formula & symmetry & system & functional & remark & result \\
\hline
Ge3Si & I-42d & - & r2SCAN meta-GGA & - & formation energy per atom 0.0 eV per atom \\
NaPb2BrF4 & P4/mmm & - & HSE06 hybrid DFT & - & calculated band gap 3.8 eV \\
LiGe2N3 & Imm2 & - & r2SCAN+rVV10 & - & energy above the convex hull of competing phases 31 meV/atom \\
Ni7Ga8 & Pm-3m & - & r2SCAN meta-GGA & - & formation energy per atom -0.4 eV per atom \\
Ni5GaP & P4/mmm & - & r2SCAN meta-GGA & - & volume 11 Å³ per atom \\
Na2Zn3As2Te & P63mc & - & DFT (PBE) & - & magnetic moment 0.0 μB/atom \\
aluminum orthoarsenate & I-4 & - & r2SCAN meta-GGA & - & calculated smallest direct gap 5.34 eV \\
Os2Ge3 & Pbcn & - & r2SCAN+rVV10 & - & magnetic moment 0.0 μB/atom \\
Na2BaPb & Pmmn & - & r2SCAN meta-GGA & - & density 4.40 g/cc; energy above the convex hull of competing phases -15 meV/atom; atomisation energy per atom 2.17 eV per atom; DOS at the Fermi level 0.03 per eV per atom \\
MoZn9 & R-3m & - & DFT (PBEsol) & - & formation energy per atom 0.0 eV per atom \\
strontium cerium oxide & Pnma & - & r2SCAN meta-GGA & - & volume 16 Å³ per atom \\
LaYSe4 & P4mm & - & r2SCAN meta-GGA & - & largest minus smallest plasma energy calculated with r2SCAN 6.14 eV \\
Y2MgO4 & Fd-3m & - & evGW0 & - & calculated band gap 6.7 eV \\
Na2CaGeO4 & P21212 & - & r2SCAN meta-GGA & - & density 3.38 g/cc; atomisation energy per atom 4.64 eV per atom \\
Rb2(NO2)Cl & Pmn21 & - & the Bethe-Salpeter equation (on r2SCAN's bands) & - & exchange splitting between the lowest singlet and triplet excitons 1077.4 meV; Bethe-Salpeter binding energy Eb of the first singlet exciton 4.660 eV \\
Li2HgSnTe4 & I-4 & temperature: 300, carriers: electrons, doping: 19 & r2SCAN's bands with HSE06's correction to the gap (with spin-orbit coupling) & - & calculated band gap including spin-orbit coupling 1.49 eV \\
Sc3TlN & Pm-3m & - & PBEsol with the coupling to phonons & - & linear specific heat coefficient 6.19 mJ/(mol K²) \\
MgBe2Br6 & Pmm2 & - & r2SCAN+rVV10 & - & minimum optical vibrational frequency 28 cm⁻¹; highest Γ-point phonon frequency including LO–TO splitting 582 cm⁻¹; total bandwidth of hyperbolic dispersion 230 cm⁻¹ \\
caesium cyanide & Pmmn & - & r2SCAN meta-GGA & - & magnetic moment 0.0 μB/atom \\
CsAlSi & P6_3/mmc & - & r2SCAN+rVV10 & - & volume 32 Å³ per atom \\
RaNiO3 & P63/mmc & - & r2SCAN+U & with a line 80% as strong at 439 cm⁻¹ & Raman shift of the most intense peak 635 cm⁻¹ \\
LiTmSn2 & Cmcm & - & r2SCAN meta-GGA & - & density 7.51 g/cc; energy above the convex hull of competing phases 157 meV/atom; DOS at the Fermi level 0.35 per eV per atom \\
LuAl & Cmcm & element: Al & r2SCAN+rVV10 & - & Vzz(Al) 2.08 10²¹ V/m²; aluminum quadrupole asymmetry parameter 0.18; NQCC of ²⁷Al 7.38 MHz; max. ν_NQR(²⁷Al) 2.20 MHz \\
NaCa2Mg5Pd2 & P4/mbm & - & r2SCAN meta-GGA & - & hyperbolic bandwidth 0.00 eV; chroma √(a*² + b*²) 11; lightness index L* 90; a* -2; colour coordinate b* 11; lowest principal plasma energy 4.60 eV \\